Calculated properties

| Formula | System | Theory | Remark | Mean bond length of surface oxygen with 2 cation neighbours [Å] | Mean QTAIM charge of surface O with 2 nearest-neighbour cations [e] | Mean bond length of surface oxygen with 3 cation neighbours [Å] | Mean QTAIM charge of surface O with 3 nearest-neighbour cations [e] |
|---|---|---|---|---|---|---|---|
| substrate-free Hf0.5Zr0.5O2 film 8 cation layers thick, cut parallel to the (001) plane of the non-polar Pbcn crystal | 5.0 x 5.7 x 5.2 Å reference cell for hkl, interleaved Hf and Zr planes, uncovered surfaces | r2SCAN+rVV10 | not checked against measurements | 1.97 | -1.26 | 2.15 | -1.37 |